{"compound": "CdEuGeSe4", "space_group": "Ama2, #40", "method": "r²SCAN+D3", "formation energy [eV atom⁻¹]": -1.04}
{"compound": "hexagonal ReB2", "method": "DFT-PBE", "formation energy [eV atom⁻¹]": -0.43}
{"compound": "tetragonal TlSe", "method": "r²SCAN+D3", "formation energy [eV atom⁻¹]": -0.38, "observed": "formation enthalpy -61.3 kJ/mol, or -0.318 eV/atom (298 K)"}
{"compound": "ZnSeO3", "space_group": "Pbca, #61", "method": "vdW-DF3-opt2", "formation energy [eV atom⁻¹]": -1.19, "observed": "ZnSeO3 (β): formation enthalpy -652.7 kJ/mol, or -1.353 eV/atom (298 K, approximate, derived from dissolution enthalpy, acid solution calorimetry)"}
{"compound": "vysotskite (PdS)", "space_group": "P42/m, #84", "method": "BEEF-vdW", "formation energy [eV atom⁻¹]": -0.34, "observed": "formation enthalpy -0.389 eV/atom"}
{"compound": "Tb2Ba3P4S16", "space_group": "Pbcn, #60", "method": "B3LYP", "formation energy [eV atom⁻¹]": -1.34}
{"compound": "GdCd4O10B3", "space_group": "Cm, #8", "method": "DFT-r2SCAN", "formation energy [eV atom⁻¹]": -2.21}
{"compound": "Ba2BiInSe5", "space_group": "Cmc21", "method": "RPBE", "formation energy [eV atom⁻¹]": -1.18}
{"compound": "Ba3InS4Cl", "space_group": "I4/mcm", "method": "rVV10", "formation energy [eV atom⁻¹]": -1.93}
{"compound": "Ba5B3O9F", "space_group": "Pnma, #62", "method": "r²SCAN0", "formation energy [eV atom⁻¹]": -3.18}
{"compound": "calciotantite (Ta4CaO11)", "method": "r²SCAN+D4", "formation energy [eV atom⁻¹]": -3.25}
{"compound": "La2MgTiO6", "space_group": "P21/c", "method": "optB86b-vdW", "formation energy [eV atom⁻¹]": -3.49}